Simulation summary

DFT (PBEsol) run on NiPd₅Fe₂ [I4/mmm, no. 139] finished: cell volume per atom = 13.5 Å3/atom
DFT (PBEsol) run on ordered Hf₀.₅Zr₀.₅Cu₃ [R3̄, no. 148], (112̄0) surface, 11.1 Å film finished: E_surf = 1.94 J m-2
DFT (PBEsol) run on VPd3 [Pm-3m], (111) surface, 4.4 Å film finished: net spin moment = 0.00 Bohr magnetons per atom
DFT (r2SCAN) run on BaPbIn₄O₈ [P2/m, no. 10] finished: directionally averaged hole effective mass (harmonic mean) = 1.616 m_0, ΔH_mix relative to PbIn₂O₄ (R3̄m) and BaIn₂O₄ (R3̄m) = -7.008 meV/atom